Calculated properties

DFT-r2SCAN run on monoclinic SnNb2SiAs2 (P21/m, monoclinic), superlattice, 2/2 stacking finished: average nearest-neighbor distance around Sn (CN = 8) = 2.771 Å, average nearest-neighbor distance around Si (CN = 8) = 2.647 Å